{"compound": "HF/InP(110) (6.1 molecules nm⁻² adsorbed on the clean surface)", "system": "1.47 nm² cell", "method": "r2SCAN+rVV10", "remark": "from a provisional projection", "pre-modification mean ICOHP of the back bonds to P that survive, at surface In that becomes bonded to 2 added F [eV]": -4.89, "⟨ICOHP⟩ of intact In–P backbonds, after modification, surface In with 2 added F [eV]": -4.23}